Formula	System	Functional	Remark	ZPE(TS) − ZPE(initial state), H isotope [eV]	Zero-point energy of the transition state minus that of the reactant state, with deuterium [eV]	ΔZPE‡_rev (H) [eV]	Zero-point vibrational energy correction to the reverse activation barrier, deuterium isotope [eV]	ΔZPE of reaction for H [eV]	Zero-point energy correction to the reaction energy, with deuterium [eV]
O vacancy in the interface region of SiO₂ on Si(001), model 2	1.4 Å into the Si from interface 1, total charge 0, reaction: Si-Si + HCl → Si-Cl + H-Si	r²SCAN	one path at one site in one model; may include a change elsewhere in the stack; only H's modes are counted; not checked against measurements	-0.097	-0.069	-0.107	-0.075	0.010	0.007